Computed values

When DyPtP (space group P-6m2) is calculated with r²SCAN, the real relative permittivity (n² − k²) at 633 nm is 1.9 and the absorptive part ε2 of the complex permittivity for 633 nm light is 14.
When La2RuAu3Al4 (space group P-4m2) is calculated with r²SCAN, the real relative permittivity (n² − k²) at 633 nm is -0.29 and the absorptive part ε2 of the complex permittivity for 633 nm light is 19.
When MnNiSb2 (space group P-3m1) is calculated with r²SCAN, the real relative permittivity (n² − k²) at 633 nm is -7.3 and the absorptive part ε2 of the complex permittivity for 633 nm light is 22.
We ran r²SCAN on Zr6PtAs2 (space group P-62m) and found that its real relative permittivity (n² − k²) at 633 nm is -1.5 and its absorptive part ε2 of the complex permittivity for 633 nm light is 22.